Task: estimate the r2SCAN ΔSCF on r2SCAN+rVV10 geometries result for an Al atom (in C4H10AlO; bonded to O and C, and to 2 O of the surface) of reacted AlMe2(OiPr) (split into C4H10AlO (on Hf and O) and CH3 (on Hf)) on bare monoclinic HfO2(001) (coverage 0.95 per nm²) (remark: its lab check passed, but had no case like this; the surface is metastable, as it has a lower form; its calibration, in a metal, may not carry over; other products may be lower).
Answer: Al 2p3/2 BE (vs. E$_{vac}$ of the adsorbate-free surface, one-point calibration to experiment) 79.21 eV

Q: What does DFT (PBEsol) give for the band of the C-H stretch of CH3 bonded to N (the lower in wavenumber of 2 such; one mode per cell) at the reacting site after the step La-O-H* + Hf(NMe2)4 → La-O-Hf(NMe2)3* + HNMe2 (earlier: LaCp3 binds at O-H and loses Cp as CpH, then H2O replaces the grafted group's Cp with OH, releasing CpH (twice)) on α-cristobalite SiO$_2$(101) surface with 4.9 single silanol groups per nm² (1.6 nm² supercell) (remark: another conformer than in r2SCAN+rVV10; other bonds also changed, which the equation doesn't show; the product may have lower forms)?
A: The mean internuclear distance r of the bonds taking part in the stretch is 1.116 Å.